Calculated properties

| compound | space group | system | theory | remark | result |
|---|---|---|---|---|---|
| pseudomorphic rhodium on a bare WC (0001) surface terminated by tungsten | - | - | PBEsol | the same calculation in r2SCAN+rVV10 missed its lab check on wetting | energy per atom to add monolayer 1 from the unstrained bulk metal (negative if it wets) -0.93 eV; energy per atom to add monolayer 2 from the unstrained bulk metal 0.65 eV; energy per atom to add monolayer 3 from the unstrained bulk metal 0.25 eV; change in surface energy from the first monolayer, against the bulk metal -2.03 J/m²; binding energy per atom of the first monolayer against free atoms (positive if bound) 7.60 eV |
| gaseous InH2Cl | - | name: chlorodihydridoindium | ωB97M-V//ωB97X-D3(BJ) | - | In 5p share of the extra electron's orbital in the relaxed anion 56 %; In 5s share of the extra electron's orbital in the relaxed anion 20 %; H 1s share of the extra electron's orbital in the relaxed anion 12 %; Cl 3p share of the extra electron's orbital in the relaxed anion 6 %; share of the extra electron's orbital in the relaxed anion that lies outside the free atoms' occupied shells 6 %; root-mean-square radius of the extra electron's orbital in the relaxed anion 2.1 Å |
| InGaZnO4 (IGZO) | #10 | N–Ga defect pair (N(O)–Ga(Zn)), Ga and Zn ordered in rows, charge +1, spin 1/2, on the O site with 2 Ga and 2 Zn at a mean 2.03 Å, about Cs symmetry, nucleus: O with 2 Ga at 1.91 Å and 1 Zn at 2.02 Å, 2.88 Å from the atom with the most spin | PBEsol on HSE06 geometries | - | isotropic ¹⁷O hyperfine coupling a -8.88 MHz; axial ¹⁷O hyperfine coupling b (A∥ = a + 2b) -4.20 MHz; quadrupole coupling eQVzz/h of ¹⁷O 4.19 MHz; net spin on the atom (in its Voronoi cell) 0.024 electrons |
| bare TiSi2 (001) substrate (C54 phase) | - | N atom (bonded to 2 C and Si) of intact adsorbed SiMe2(NMe2)2, 0.64 nm⁻² coverage | r2SCAN on r2SCAN+rVV10 geometries | the thin slab distorts; the surface is metastable, as it has a lower form | Bader charge of N (ground state) -1.56 e |
| baddeleyite-type hafnium oxide | - | As on the O site (As(O)), 3-fold O site, q = -1, relaxed with As off-center | HSE06 | - | distance from As to Hf (the 2 nearest Hf among the neighbors of As and of its starting site) 2.45 Å; stretching force constant between As and Hf (the 2 nearest Hf among the neighbors of As and of its starting site) 12.2 eV/Å²; distance from As to Hf (the 3rd nearest Hf among the neighbors of As and of its starting site) 2.64 Å; stretching force constant between As and Hf (the 3rd nearest Hf among the neighbors of As and of its starting site) 5.1 eV/Å²; distance from As to O (the nearest O among the neighbors of As and of its starting site) 2.79 Å; stretching force constant between As and O (the nearest O among the neighbors of As and of its starting site) 3.9 eV/Å² |
| electron-induced heterolysis AcOH → CH3CO⁺ + OH⁻ in the gas phase | - | parent molecule: acetic acid | B2GP-PLYP-D3(BJ)//ωB97X-D3(BJ) | not checked against measurements | thermochemical threshold energy at 0 K 9.75 eV |
| Ru(0001) surface covered by disordered RuO2 with 3.8 OH/nm² (Ru native-oxide model) | - | reaction O-H* + Hf(NMe2)4 → O-Hf(NMe2)3* + HNMe2 (Hf(NMe2)4 = tetrakis(dimethylamido)hafnium) at a full inhibitor layer of (dimethylamino)trimethylsilane (bound by SiMe3(NMe2) + H* → SiC3H9* + C2H7N; 2.5 per nm²), 1.57 nm² surface unit cell | r2SCAN+rVV10 | not checked against measurements; a surface atom is drawn up, over an unknown barrier; its electronic state is in doubt; one patch of a glass that a learned potential made; the top may be a constrained point on the way into the layer | transition-state energy (relative to the separated reactants) 0.50 eV; shift of the transition-state energy by the inhibitor (inhibited less uninhibited surface, each at its best site) 3.83 eV |
| amorphous InGaO_x (In/Ga = 1/1) | - | O atom (bonded to 1 In and 2 Ga; 2.93 Å from the defect) at interstitial H (charge -1; as a hydroxyl; nearest metals Ga at 2.6 Å, In at 2.6 Å, In at 2.6 Å, In at 2.7 Å and In at 3.2 Å) | LAK on r2SCAN geometries | such values missed their lab check; a learned potential made the glass; it may ionize in a larger cell; metals trap two of the electrons, and in HSE06 such forms are almost never as stable as charge +1 | quadrupole coupling C_Q of ¹⁷O 5.48 MHz |
| chain-breaking step C6* → CCCC* + C2* on the Al-terminated Al3Ta(110) slab | - | chain-C6: a chain of bare carbon atoms | rev-vdW-DF2 | this method missed its lab check | activation barrier from the adsorbed reactant 0.98 eV |
| In-substituted ZnO in the zinc blende structure, 4.17% of cation sites, charge-balanced by empty cation sites (2.08% of cation sites) | - | fully relaxed, single Zn45In2O48 SQS | HSE06 on r2SCAN+rVV10 geometries | not checked against measurements | highest filled level relative to the wurtzite phase's (aligned at the anions) -0.05 eV; lowest empty level relative to the wurtzite phase's (aligned at the anions) -0.12 eV |
| the reaction cyclo[C(CH3)CH2CH2CH2CH2CH2]* → cyclo[C(CH3)CH2CH2CH2CH2CH]* + H* on Mo(110) | - | - | rev-vdW-DF2 | this method missed its lab check | activation barrier from the adsorbed reactant 0.18 eV |
| I atom elimination from BCl2I upon gas-phase electron capture to leave the BCl2⁻ anion | - | - | PBE0-D3(BJ)//ωB97X-D3(BJ) | not checked against measurements | thermochemical threshold energy at 0 K 2.24 eV |
| bimolecular gas-phase abstraction step SiH3 + AlCl3 → SiH3Cl + AlCl2 | - | - | PBE0-D3(BJ)//ωB97X-D3(BJ) | - | reaction enthalpy at 298 K 23.6 kJ/mol |
| the aqueous cleavage of the Si-N bond of Si(NH2)3-NHSi(NH2)3 (a cluster model of silicon nitride) by HF | - | 3 further explicit waters, etchant at 1 mol/L, associative path | ωB97M-V/C-PCM//B3LYP-D4 | this method missed its lab check; in ωB97M-V/SMD it lies below a neighboring minimum, so is no barrier from that side | Gibbs energy of the second transition state relative to the separated reactants (H transfer, 25 °C) 9.1 kJ/mol |
| the aqueous equilibrium [Ru(NH3)3(H2O)3]²⁺ ⇌ [Ru(NH3)3(OH)(H2O)2]⁺ + H⁺ | - | - | r2SCAN-D4/SMD//B3LYP-D4 with 12 explicit outer waters | the same calculation in ωB97M-V/SMD missed its lab check; the method's mean absolute error on like measurements is 2.6 log units | pKa at 25 °C 7.0 |
| free pair of neutral magnesium and scandium atoms | - | lowest state found, E_int/Vnn, with Vnn the nuclear repulsion energy | scalar-relativistic r2SCAN | not checked against measurements | screening function (1 Å apart) 0.0196; screening function (1.1 Å apart) 0.0145; screening function (1.2 Å apart) 0.0106; screening function (1.3 Å apart) 0.00781; screening function (1.4 Å apart) 0.00584; screening function (1.5 Å apart) 0.00447 |
| CaTiO3 (perovskite, 8 f.u. cell, 1 Zr in place of Ti) | - | stress-free, space group P1, pseudocubic axes a ≤ b ≤ c, single domain at 0 K and fixed strain | r2SCAN+rVV10 with PBEsol's Born charges and ε∞ | this method missed its lab check; the cell is polar, so this may be a frozen ferroelectric's response; r2SCAN+rVV10 overestimates undoped CaTiO3's permittivity | permittivity between fields of ±1 MV/cm (along a) 171; polarization induced by 1 MV/cm (along a, in the stiffer sense) 14.54 μC/cm²; energy density stored at 1 MV/cm (along a, in the stiffer sense) 5.52 J/cm³; polarization induced by 1 MV/cm (along a, in the softer sense) 15.51 μC/cm²; energy density stored at 1 MV/cm (along a, in the softer sense) 5.56 J/cm³ |
| Mo3Si (trimolybdenum silicide) | #223 | Al on the Si site (Al(Si)) | RPBE | not checked against measurements | formation energy relative to that of Al's most stable site (extreme Mo-rich limit, where a native defect costs no energy) 0.00 eV; formation energy relative to that of Al's most stable site (extreme Si-rich limit, where a native defect costs no energy) 0.59 eV; formation energy relative to that of Al's most stable site (chemical potentials midway between their two extremes) 0.00 eV |
| an isolated pair of neutral P and Mo atoms | - | lowest electronic state found, spin-unrestricted | scalar-relativistic Hartree-Fock | unlike r2SCAN's | net number of unpaired spins (1.1 Å apart) 3; net number of unpaired spins (1.2 Å apart) 5 |
| a 3-atom Pt cluster on bare GaN(10-10) | - | lowest form found, unreacted with the surface | PBEsol | the same calculation in r2SCAN+rVV10 missed its lab check; the program warned about an electronic state | binding energy per atom against free atoms (positive if bound) 4.82 eV |
| free pair of neutral zirconium and osmium atoms | - | lowest potential curve found, separated-atom asymptote set to zero | scalar-relativistic CCSD(T) | not checked against measurements; lacks spin-orbit coupling, which matters here; less sure, as one determinant describes the pair poorly | interaction energy (1.3 Å apart) 45.11 eV; interaction energy (1.4 Å apart) 24.15 eV; interaction energy (1.5 Å apart) 11.21 eV |
| gas-phase dissociation SiH3(tBu)⁺ → SiH2(tBu)⁺ + H | - | - | ωB97M-V//ωB97X-D3(BJ) | not checked against measurements | dissociation energy at 0 K 1.74 eV |
| Nb5 Sb4 | #87 | r2SCAN-relaxed structure | HSE06 + Boltzmann transport with a constant mean free path | the same calculation in r2SCAN missed its lab check | ordinary weak-field Hall coefficient at 295 K (negative if electron-like) (field along a) -1.52 ×10⁻¹⁰ m³/C; ordinary weak-field Hall coefficient at 295 K (negative if electron-like) (field along c) -15.8 ×10⁻¹⁰ m³/C; ordinary weak-field Hall coefficient at 295 K (negative if electron-like) (averaged over directions) -6.30 ×10⁻¹⁰ m³/C |
| TiN (100), bare | - | reaction Ru(C6H6)(chd) → Ru(chd)* + C6H6* (and then C6H6 leaves to the gas; Ru(C6H6)(chd) = (benzene)(1,3-cyclohexadiene)ruthenium), 10 Pa gas pressure, 1.16 nm² cell | transition-state theory on rev-vdW-DF2//r2SCAN+rVV10 | not checked against measurements | Arrhenius activation energy of desorption of the gaseous product (250 °C) 0.63 eV; log10 of the rate constant of desorption of the gaseous product in s⁻¹ (250 °C) 9.6 |